Calculated properties

Crystal; Space group; System; Functional; Remark; Result
3C-SiC; F-43m; F on C's site, in its lowest form at each charge; hybrid DFT (HSE06); not checked against measurements; "change in formation energy at a hydrostatic volume change of -1.5% (charge +3, Fermi level at the valence band top) 100 meV; change in formation energy at a hydrostatic volume change of +1.5% (charge +3, Fermi level at the valence band top) -105 meV; change in formation energy at -2% biaxial strain in the (001) plane in the most favourable orientation (charge +3, Fermi level at the valence band top) 390 meV; change in formation energy at +2% biaxial strain in the (001) plane in the most favourable orientation (charge +3, Fermi level at the valence band top) 225 meV; change in formation energy at -1% strain under uniaxial stress along [110] in the most favourable orientation (charge +3, Fermi level at the valence band top) 238 meV; change in formation energy at +1% strain under uniaxial stress along [110] in the most favourable orientation (charge +3, Fermi level at the valence band top) 57 meV"
GaN; -; tungsten substitutional on gallium (W(Ga)), minimum-energy configuration at every charge state; hybrid DFT (HSE06); not checked against measurements; "change in formation energy at a hydrostatic volume change of -1.5% (charge +3, Fermi level at the valence band top) 157 meV; change in formation energy at a hydrostatic volume change of +1.5% (charge +3, Fermi level at the valence band top) -152 meV; change in formation energy at -2% biaxial strain in the (001) plane (charge +3, Fermi level at the valence band top) 556 meV; change in formation energy at +2% biaxial strain in the (001) plane (charge +3, Fermi level at the valence band top) -142 meV; change in formation energy at -1% strain under uniaxial stress along [100] in the most favourable orientation (charge +3, Fermi level at the valence band top) 204 meV; change in formation energy at +1% strain under uniaxial stress along [100] in the most favourable orientation (charge +3, Fermi level at the valence band top) 14 meV"
AlN; -; defect pair of an oxygen substitutional on nitrogen and a germanium substitutional on aluminum (O(N)–Ge(Al)), minimum-energy configuration at every charge state; hybrid DFT (HSE06); not checked against measurements; "change in formation energy at a hydrostatic volume change of -1.5% (charge -2, Fermi level at the valence band top) 262 meV; change in formation energy at a hydrostatic volume change of +1.5% (charge -2, Fermi level at the valence band top) -264 meV; change in formation energy at -2% biaxial strain in the (001) plane (charge -2, Fermi level at the valence band top) 625 meV; change in formation energy at +2% biaxial strain in the (001) plane (charge -2, Fermi level at the valence band top) -786 meV; change in formation energy at -1% strain under uniaxial stress along [100] in the most favourable orientation (charge -2, Fermi level at the valence band top) 88 meV; change in formation energy at +1% strain under uniaxial stress along [100] in the most favourable orientation (charge -2, Fermi level at the valence band top) -161 meV"
Si; -; tantalum at an interstitial site (Ta(i)), minimum-energy configuration at every charge state; hybrid DFT (HSE06); -; "change in formation energy at a hydrostatic volume change of -1.5% (charge -1, Fermi level at the valence band top) 36 meV; change in formation energy at a hydrostatic volume change of +1.5% (charge -1, Fermi level at the valence band top) -32 meV; change in formation energy at -2% biaxial strain in the (001) plane in the most favourable orientation (charge -1, Fermi level at the valence band top) -34 meV; change in formation energy at -1% strain under uniaxial stress along [110] in the most favourable orientation (charge -1, Fermi level at the valence band top) -66 meV; change in formation energy at +1% strain under uniaxial stress along [110] in the most favourable orientation (charge -1, Fermi level at the valence band top) -59 meV"